Calculations on Bi_{Sb} in Ba2 Pt3 Sb3 Sr1 in R32 (1 in 12) with PET-OMat-S (machine-learned potential) yield a substitution energy of 0.61 eV.
With DFT-PBE, we obtain for Nb_{Ti} in Re2 Ta1 Ti1 in Fm-3m (1 in 8) a substitution energy of 0.27 eV.
With PET-OMAD-S (machine-learned potential), we obtain for Bi_{Ge} (site 10 of 11) in Ge11 Sn1 in P3m1 (1 in 44) a substitution energy of 0.97 eV.
With r²SCAN+rVV10, we obtain for Sr substituting for Y in YSc2AlN4 in P2/m (1 in 4) (remark: doubtful: it includes the strain energy of another functional's geometry) a substitution energy of 4.88 eV.
With DFT-PBE, we obtain for Ag substituting for Ir in Al2Ir in P4/mmm (1 in 8) a substitution energy of 2.82 eV.
Calculations on Al_{Ge} in magnesium germanium nitride (MgGeN2) in P3m1 (1 in 9) with DFT-PBE yield a substitution energy of -1.51 eV.
With AM05, we obtain for In_{Si} in Ge1 Si1 Ti2 in Pmmm (1 in 8) (remark: doubtful: it includes the strain energy of another functional's geometry) a substitution energy of 1.27 eV.
Calculations on C_{N} in Ga3 N1 P2 in P3m1 (1 in 4) with SevenNet-l3i5+D3(BJ) (machine-learned potential) yield a substitution energy of 1.37 eV.
With SevenNet-0 (machine-learned potential), we obtain for Hf_{Sc} in rock-salt scandium phosphide (1 in 16) a substitution energy of 0.30 eV.
With DFT-PBEsol, we obtain for Ta_{Ti} in titanium orthosilicate (TiSiO4) in Cmmm (1 in 4) (remark: doubtful: it includes the strain energy of another functional's geometry) a substitution energy of 0.77 eV.
With DFT-PBEsol, we obtain for Ga_{Hg} in Cd1 Hg1 Te2 in P3m1 (1 in 9) a substitution energy of 0.14 eV.
With DFT (LDA), we obtain for Cu_{Ru} (next to 6 Pt and 6 Ru) in Pt1 Ru2 in R32 (1 in 16) (remark: doubtful: it includes the strain energy of another functional's geometry) a substitution energy of 0.52 eV.
Calculations on O_{N} in a sheet of boron nitride (BN) (1 in 16) with DFT-PBEsol yield a substitution energy of 1.66 eV.
With PET-OMat-S (machine-learned potential), we obtain for Se substituting for As (next to 2 Al and 2 Ga) in AlGaAs2 in I-4m2 (1 in 16) a substitution energy of -0.19 eV.
Calculations on Mn_{Fe} in pyrite iron disulfide in Pa-3 (1 in 8) with DFT-PBE yield a substitution energy of 0.24 eV.
With DFT-PBEsol, we obtain for Ge_{In} (site 1 of 4) in Al1 In4 Sb5 in Cm (1 in 12) (remark: doubtful) a substitution energy of 0.69 eV.
Calculations on Hf_{Na} in Ba1 Na1 P6 in Cm (1 in 4) with DFT-PBE yield a substitution energy of -0.20 eV.
With r²SCAN+D3(BJ), we obtain for Ge_{Al} in Al1 B1 N2 in P-4m2 (under -1% of biaxial strain in the (001) plane (on the ordered crystal's own axes), 1 in 8) (remark: doubtful: it includes the strain energy of another functional's geometry) a substitution energy of 5.25 eV.
With DFT-PBEsol, we obtain for Ti substituting for Nb in TaNbO5 in Pm (1 in 4) a substitution energy of 1.20 eV.
Calculations on In_{Sn} in Ge1 Sn1 in R-3m (1 in 14) with DFT-PBE (remark: doubtful: it includes the strain energy of another functional's geometry) yield a substitution energy of 0.25 eV.
With PET-OMAD-S+D3(BJ) (machine-learned potential), we obtain for Cl substituting for S (site 2 of 3) in Sb2STe2 in P3m1 (1 in 9) a substitution energy of -0.34 eV.
Calculations on Pb_{Al} (site 3 of 5) in Al10 Mo1 W1 in P312 (1 in 30) with MACE-MPA-0 (machine-learned potential) yield a substitution energy of 2.08 eV.
With MACE-MPA-0 (machine-learned potential), we obtain for Sr_{Ba} (site 2 of 2) in Ba3 Hf2 O9 Sn1 in P4/mmm (1 in 6) a substitution energy of 0.04 eV.
Calculations on Ga_{Ge} in Ge1 Li2 S4 Sr1 in I-42m (under +0.8% of biaxial strain in the (001) plane, 1 in 4) with PET-MAD-S 1.6 (machine-learned potential) yield a substitution energy of 0.12 eV.